DFT results

r2SCAN+rVV10 predicts that NdNiB (space group P4/nmm, tetragonal) (remark: 4f moments left out; the magnetic order is undecided) has a largest atomic magnetic moment of 0.24 μB, a net magnetization of 0.00 T, a magnitude of the spin polarisation P at the Fermi energy of 0.00 % and a lowest energy among non-FM spin configurations, referenced to FM of -1 meV per magnetic atom.